DFT results

rhombohedral Ta3Ru4Al (No. 166), (11-20) facet, 10.9 Å film by PBEsol -> WF 4.7 eV
monoclinic ScHf2Zr3N6 (No. 12), (010) facet, 14.4 Å film by SOGGA -> WF 3.0 eV
tetragonal CrMnAl2 (No. 99), (110) facet, 10.2 Å film by vdW-DF2 -> WF 4.7 eV
hexagonal HfAuZn4 (No. 191), (11-20) facet, 8.6 Å film by PBEsol -> WF 4.4 eV
Ag3Cu, (0001)-oriented slab, about 9 Å thick by PBEsol+D3 -> WF 4.7 eV
L12 TiIr3, (111) facet, 8.9 Å film by PBEsol -> WF 5.1 eV
tetragonal HfZr3Au2 (No. 99), (110) facet, 6.9 Å film by HSE06 -> WF 3.8 eV
MgGa2, (0001) film, about 10 Å thick, with In for the outermost Ga by HSE06 (remark: doubtful) -> WF 4.1 eV
tetragonal Ru2CoNiAl4 (No. 139), (100) facet, 10.4 Å film by r2SCAN -> WF 4.8 eV
PdNb2Te6, Ir substituting for Nb in a sheet, 1 in 6 by PBEsol (remark: doubtful) -> WF 4.5 eV
tetragonal Sc5GeTe4 (No. 87), (100) facet, 4.6 Å film by r2SCAN+D3(BJ)-ATM+SOC -> WF 3.5 eV
hexagonal CrRh5 (No. 189), (10-10) facet, 4.0 Å film by r2SCAN+rVV10 -> WF 4.3 eV